DFT results

1. elementary step HCOOH(ad) → COOH(ad) + H(ad) on acac-modified Ir(111) (ligand density 3.1 nm⁻²), 1.61 nm² cell, acac: acetylacetonate: harmonic transition-state theory on r²SCAN+rVV10//rev-vdW-DF2 (remark: the same calculation in rev-vdW-DF2 missed its lab check on clean surfaces' barriers; the layer rearranges into a lower form than its reference; the layer has a lower arrangement that the search missed; counts from the reactant's rearranged layer; the top may be too high, as its layer is in a higher form than the reactant's; the search may have missed a lower arrangement of the layer) log10 k_f(200 °C) in s⁻¹ 8.1, log10 k_f(300 °C) in s⁻¹ 8.6, log10 k_f(400 °C) in s⁻¹ 9.0
2. pristine Cu(111), Cl atom (bonded to C; one of 2 alike) of intact adsorbed CCl4, at a coverage of 1.14/nm²: RPBE ΔSCF on r²SCAN+rVV10 geometries (remark: not checked against measurements; at best metastable, as a reacted form is lower; a charge-transfer final state, so the main line may lie higher) Cl 2p3/2 BE shift (after adding the work function of the surface without adsorbates, reference: Cl attached to C in CCl4 vapor) -2.15 eV
3. ZnTe, C_Zn center, charge state 0, 1×10²⁰ defects per cm³: PBEsol (partly with r²SCAN force constants) + T-matrix and Boltzmann transport (remark: the same calculation in r2SCAN missed its lab check; from a small supercell, whose images affect the defect strongly) LTC at 300 K with a 20 nm boundary MFP 2.38 W m⁻¹ K⁻¹, LTC at 300 K with a 100 nm boundary MFP 4.48 W m⁻¹ K⁻¹, LTC at 300 K with a 1000 nm boundary MFP 7.88 W m⁻¹ K⁻¹
4. Pd-doped stepped Ru(10-15) (one substitutional dopant in the top plane): rev-vdW-DF2 Pd height above the topmost atoms of the clean surface 0.16 angstrom, distance of Pd from the ideal lattice position 0.16 angstrom, nearest Pd–Ru separation 2.66 angstrom, Pd Bader charge -0.27 e, max. host atom displacement 0.07 angstrom
5. fluorinated monoclinic ZrO2(-111), with 18.0 F per nm², reaction Zr* + 4 F* + HI(g) → Zr vacancy + ZrF3I(g) + HF(g) at a top Zr atom (originally bonded to 6 F; already out on the surface, 6.4 Å from its lattice site), in a rebuilt form of the surface, 1.33 nm² cell: ωB97M-V//r²SCAN+rVV10 (remark: r2SCAN+rVV10 missed its lab check on which materials etch; the surface has many rebuilt forms, and lower ones may exist; the surface is metastable, as it has a lower form) overall ΔE per removed atom 2.89 eV
6. Be on W's site in amorphous W4N, mean over sites: DFT (r2SCAN) (remark: not checked against measurements; a learned potential made the glass; sites were chosen for an easy hop of the host's atom) binding energy to a neighboring W vacancy (positive = attractive) -0.16 eV, migration barrier into a neighboring W vacancy 0.48 eV, activation energy of the vacancy hop relative to that of W itself (difference in barriers minus vacancy binding) -0.16 eV
7. initially bare Si(100), with buckled dimers (p(2×2)), after adding 13.5 F per nm², one impact of a neutral 25 eV Xe atom, incident along the normal, aimed at a point 0.1 Å from the highest Si atom, on a line that passes 1.30 Å from F 0.8 Å above the top and 1.50 Å from F 0.6 Å above the top, slab at 0 K: r²SCAN molecular dynamics (remark: one trajectory, not a mean) smallest projectile–F internuclear distance during the collision 2.20 angstrom, smallest projectile–Si internuclear distance during the collision 1.96 angstrom, maximum recoil energy E_r,max of Si slab atoms 5.99 eV, maximum recoil energy E_r,max of F slab atoms 2.72 eV
8. the aqueous cleavage of the Si-O bond of Si(OH)F2-OSiH3 (a cluster model of SiO2) by HF, 6 further explicit waters, etchant at 1 mol/L, associative path: ωB97M-V/SMD//B3LYP-D4 (remark: this method missed its lab check) ΔG(separated reactants → reactant complex) at 25 °C 19.8 kJ mol⁻¹, Gibbs free energy of the first transition state (Si-F bond formation) relative to the separated reactants at 25 °C 29.0 kJ mol⁻¹, Gibbs energy change from the separated reactants to the first intermediate (adduct) at 25 °C 0.2 kJ mol⁻¹, ΔG of the second intermediate vs. separated reactants (adduct, 25 °C) 28.1 kJ mol⁻¹, free energy at 25 °C of the third activated complex (cleavage of the Si-O bond) with the separated reactants taken as zero 35.7 kJ mol⁻¹, Gibbs energy ΔG of the post-reactive complex relative to the reactants at infinite separation (25 °C) 16.9 kJ mol⁻¹
9. first transition state in the aqueous oxidation of the Si-Si bond of Si(SiH3)3-SiH3 (a cluster model of silicon) by H2O2 with HF, 3 further explicit waters, etchant at 1 mol/L, its parts already together, multistep oxidation; at this point: Si-F forms and 2 H transfers: ωB97M-V/SMD//B3LYP-D4 Wiberg bond order between the central Si and the leaving Si 0.82, IAO net charge q(Si) of the central atom -0.26 e, IAO charge q(Si) of the leaving atom 0.66 e
10. Cl⁻ attack on an Al(OH)2(H2O)-OAl(OH)2(H2O) cluster representing Al2O3 with Al–O bond rupture in aqueous medium, explicit solvation by 3 further H2O, 1 mol dm⁻³ etchant, mechanism in which the metal first coordinates the new ligand: r²SCAN-D4/SMD//B3LYP-D4 (remark: this method missed its lab check; includes the metal's uptake of water; the metal may hold too few waters; forms with a further bridge, which can be much lower, were left out) Gibbs free energy of the intermediate (bond intact, new non-water ligand on the metal) relative to the separated reactants at 25 °C -5.2 kJ mol⁻¹, Gibbs energy ΔG of the post-reactive complex relative to the reactants at infinite separation (25 °C) 3.0 kJ mol⁻¹
11. Ti(N(CH3)2)2Cl2 adsorbed on Al-terminated Al3Ti(110) precovered with 7.1 CH3 per nm², supercell area of 1.4 nm²: optB88-vdW//rev-vdW-DF2 (remark: the same calculation in rev-vdW-DF2 missed its lab check on clean surfaces; an adsorbed state may be short-lived; the layer has a lower arrangement that the search missed; the layer is metastable; it binds differently on the clean surface) ΔE_ads relative to the clean surface (positive = weaker adsorption) 1.57 eV
12. H12Si108 model of a-Si:H with 10% H, reaction Si-Si + HCl → Si-Cl + H-Si of one molecule with one Si-Si bond, at one 2.37 Å bond picked as typical, with the attacked Si bonded to 4 Si, and the leaving Si to 4 Si at angles of 90°, 96° and 116° to the bond, in the product: r²SCAN+rVV10 (remark: a learned potential made the glass; the molecule splits at another bond first) net Bader charge of the silicon atom under attack 0.31 e, Bader charge q(Si) of the leaving atom 0.71 e, QTAIM charge of the molecule's Cl atom -0.81 e, partial charge (Bader) on the transferred H -0.66 e
13. amorphous indium-zinc oxide (5:1 In:Zn), O atom (bonded to 3 In and 1 Zn; 3.85 Å from the defect) at interstitial H (charge -1; as a hydroxyl; nearest metals In at 2.6 Å, In at 2.7 Å, In at 2.7 Å, In at 3.0 Å and In at 3.1 Å): DFT (r2SCAN) (remark: not checked against measurements; a learned potential made the glass; it may ionize in a larger cell; metals trap two of the electrons, and in HSE06 such forms are almost never as stable as charge +1; includes a lasting rearrangement of the glass; without the cell's charged background, about 0.2 eV higher per unit of positive charge; with the core hole its sign may differ) O 1s XPS binding energy shift (initial-state approximation) referenced to the mean of all O sites in the defect-free film -0.14 eV, initial-state O 1s core-level binding energy shift relative to the same atom in the defect-free structure -0.05 eV
14. TiSi2 [Cmcm, #63], Al in solid solution, rich limits from the elemental reference phases or the onset of spontaneous vacancy formation, neglecting secondary compound phases: RPBE on r²SCAN geometries (remark: not checked against measurements) equilibrium activation energy for diffusion by the interstitial mechanism, relative to its most stable site (Ti-rich limit) 5.79 eV, equilibrium activation energy for diffusion by the interstitial mechanism, relative to its most stable site (Si-rich limit) 5.10 eV
15. bare Pt(111), Zn atom (in C2H5Zn; bonded to C, and to 3 Pt of the surface) of the adsorbed product of the step ZnEt2 → ZnEt* + Et*, coverage 0.94 per nm²: r²SCAN ΔSCF on r²SCAN+rVV10 geometries (remark: not checked against measurements; the program warned about the relaxation's electronic state; the product may have lower forms) work-function-corrected Zn 2p3/2 core-level shift relative to Zn bonded to 2 C in gaseous ZnEt2 (adsorbate-free surface Φ added) -2.01 eV, initial-state part of the Zn 2p3/2 shift (relative to Zn bonded to 2 C in gaseous ZnEt2, after adding the adsorbate-free surface's work function) 0.93 eV, final-state (screening) part of the Zn 2p3/2 shift (relative to Zn bonded to 2 C in gaseous ZnEt2, after adding the adsorbate-free surface's work function) -2.94 eV
16. V_S–Zn_Sn defect complex in free-standing 1L 1T-SnS2: r²SCAN+rVV10 (remark: a lower bound, as the guest's own compounds aren't counted; not checked against measurements) zero-charge defect formation energy, tin-rich growth conditions, bulk hcp Zn as reference phase 0.79 eV, zero-charge defect formation energy, sulfur-rich growth conditions, bulk hcp Zn as reference phase 0.10 eV
17. elementary step CH2CHCHCH2* + O* → CH2CHCHCH* + OH* on Rh(100): rev-vdW-DF2 d(C–H) at the transition state for the bond being cleaved 1.44 angstrom, hydrogen-oxygen distance in the activated complex (bond being formed) 1.17 angstrom, transition-state imaginary-mode wavenumber with immobile slab atoms, sign dropped 1182 cm-1, transition-state net Bader charge of the adsorbate -0.83 e, zero-point energy correction to the forward activation energy -0.18 eV
18. gas-phase ion-pair formation e⁻ + W(C2Me2)(CO)5 → W(C2Me2)(CO)4⁻ + CO⁺ + e⁻, C2Me2: 2-butyne: r²SCAN-D4//ωB97X-D3(BJ) (remark: not checked against measurements) thermochemical threshold at 0 K 13.66 eV
19. vacancy-compensated Ga-doped Pca2₁ ZrO2, Ga on 6.25% of cation sites and vacancies on 1.56% of O sites, (111) film, 0% biaxial strain, Zr30Ga2O63 SQS cell, homogeneous polarization switching with polar and spacer layers interchanged: DFT-PBEsol (remark: the same calculation in r2SCAN+rVV10 missed its lab check; real films switch at far lower fields) intrinsic coercive field from the maximum slope of the switching path, forward 5.7 MV/cm, intrinsic E_c from the steepest slope of the path (backward) 3.8 MV/cm
20. normally bonded Si-Si pair close to the interface in SiO2-on-Si(001) model 2, 1.9 Å into the Si from interface 1, total charge 0, reaction: Si-Si + HCl → Si-Cl + H-Si: RPBE + transition-state theory with a kT/h prefactor (remark: one path at one site in one model; not checked against measurements) log10 of the ZPE-corrected forward rate constant in s⁻¹ at 125 °C 4.4, log10 of the ZPE-corrected forward rate constant in s⁻¹ at 400 °C 8.1, log10 k_−1 (k_−1 in s⁻¹, reverse step, ZPE-corrected) at 125 °C -1.9, log10 k_−1 (k_−1 in s⁻¹, reverse step, ZPE-corrected) at 400 °C 4.4
21. amorphous InGaZnO4 cooled from the melt at 270 K/ps, O atom (bonded to 2 In, 1 Ga and 1 Zn; to 2 In and 1 Ga without the defect; 3.02 Å from the defect) at an O vacancy with one H 3.6 Å away (charge -1; as H on metal; the missing O was bonded to 2 In and 1 Ga; the metals nearest to the vacant site are Zn at 1.5 Å, In at 1.9 Å, Zn at 2.1 Å, Zn at 2.6 Å and Ga at 3.0 Å): DFT (r2SCAN) (remark: such values missed their lab check; a learned potential made the glass; metals trap two of the electrons, and in HSE06 such forms are almost never as stable as charge +1; includes a lasting rearrangement of the glass) ¹⁷O C_Q -1.72 MHz, η (EFG) 0.72
22. wurtzite Zn0.67Mg0.33O in which Na replaces 8.33% of the cations and 4.17% of the O sites are left vacant for charge compensation, σ = 0, monodomain, single SQS configuration, Zn28Mg16Na4O46: r²SCAN+rVV10 clamped-ion term e33^(0) -0.38 C/m², internal-relaxation part of the piezoelectric stress coefficient e33 1.88 C/m², elastic constant C33 without internal-strain relaxation 266 GPa
23. 5-coordinated surface site of CrF3 (01-12), reaction Cr* + F* + SiCl4(g) → CrCl* + SiFCl3(g) at a top Cr atom (originally bonded to 5 F), 1.27 nm² supercell: ωB97M-V//r²SCAN+rVV10 (remark: not checked against measurements; a state may be metastable) reaction energy for uptake of the ligand -0.68 eV
24. Ga_i near the a-Al2O3/a-InGaZn4O7 interface, 0.2 Å from interface 1 on the a-Al2O3 side, q = +3: 4 O neighbours, q = +1: 3 O + 2 Zn neighbours: TASK (remark: one site in one model; a metastable level in HSE06; the same calculation in HSE06 missed its lab check) (+2/+1) charge transition level above the a-InGaZn4O7 VBM 1.38 eV